Computed values

Compound & Space group & Functional & Modulus of elasticity in shear [GPa] & Elastic modulus [GPa] & Poisson's ratio & Density [g/cc] & Bulk modulus (K) [GPa] & Universal anisotropy factor A$_U$ \\
\hline
CaAlGe2 & P-3m1 & r²SCAN & 41.0 & 100 & 0.22 & 4.00 & 58.8 & 0.40 \\
orthorhombic ZrTa$_3$Ni$_2$ & Fmm2, orthorhombic & r²SCAN & 57.3 & 157 & 0.37 & 13 & 200 & 0.98 \\
Sr2PtCuN & P4/mmm & r²SCAN & 39.5 & 101 & 0.27 & 7.26 & 72.8 & 0.75 \\
tetragonal ZnGaAlTe$_4$ & I$\bar{4}$, tetragonal & r²SCAN+rVV10 & 22.6 & 56.5 & 0.25 & 5.27 & 37.1 & 0.76 \\
monoclinic Cs$_2$Mo$_3$O$_{10}$ & C2/c, monoclinic & r²SCAN & 8.3 & 22.0 & 0.33 & 4.05 & 20.5 & 1.3 \\
cubic YMgAgZn & F$\bar{4}$3m, cubic & r²SCAN & 30.5 & 79.7 & 0.31 & 5.84 & 69.1 & 0.46 \\
Zr3O3N2 & Cmc21 & r²SCAN & 71.7 & 190 & 0.33 & 5.05 & 183 & 0.93 \\
tetragonal BaPdAuGa$_2$ & P4/nmm, tetragonal & r²SCAN & 21.8 & 59.1 & 0.36 & 8.74 & 68.8 & 0.97 \\
tetragonal Sc$_2$InSb & I$\bar{4}$m2, tetragonal & r²SCAN & 42.5 & 107 & 0.26 & 5.96 & 73.1 & 1.8 \\
tetragonal BaCa$_2$Mg$_3$ & P4/mmm, tetragonal & r²SCAN & 8.8 & 23.3 & 0.32 & 2.32 & 21.9 & 13 \\
triclinic KNp(SO$_4$)$_2$ & P$\bar{1}$, triclinic & r²SCAN & 27.0 & 69.2 & 0.28 & 4.88 & 51.8 & 1.2 \\
tetragonal KNaPrTaO$_5$ & P4/nmm, tetragonal & r²SCAN & 40.0 & 103 & 0.29 & 5.60 & 80.3 & 0.68 \\
orthorhombic IrPtSi$_2$ & Pmc2$_1$, orthorhombic & r²SCAN & 106 & 272 & 0.29 & 12.6 & 212 & 0.24 \\
BaCaAg2Bi2 & P-3m1 & r²SCAN+rVV10 & 26.4 & 66.1 & 0.25 & 7.68 & 40.6 & 1.2 \\
cubic Ca$_6$ZrS$_8$ & Fm$\bar{3}$m, cubic & r²SCAN & 37.5 & 91.5 & 0.22 & 2.70 & 54.7 & 0.18 \\
Y10Ga3Bi3 & P-62m & r²SCAN & 42.6 & 104 & 0.22 & 6.43 & 62.3 & 0.08 \\